According to DFT-PBEsol, interstitial B in ZnInGaO4 (R3m) (ordered model, charge +3) has a minimum boron–indium separation r_min of 2.50 angstrom and a bond-stretching force constant k between B and its nearest In neighbor of 5.6 eV/Å².